First-principles data

At the r²SCAN+rVV10 with HSE06 band edges level, V on Cd's site in Cd2TeSe (P-4m2) (remark: further charges may be stable) shows a donor level (0/+1) above E_v of 0.91 eV and a donor level (0/+1) below E_c of 0.44 eV. At the r²SCAN with HSE06 band edges level, interstitial Y in 2H-YCuO2 shows a triple donor level (+2/+3) above E_v of 1.66 eV, a triple donor level (+2/+3) below E_c of 2.29 eV, a double donor level (+1/+2) above E_v of 2.03 eV, a double donor level (+1/+2) below E_c of 1.92 eV, a donor level (0/+1) above E_v of 2.47 eV and a donor level (0/+1) below E_c of 1.48 eV.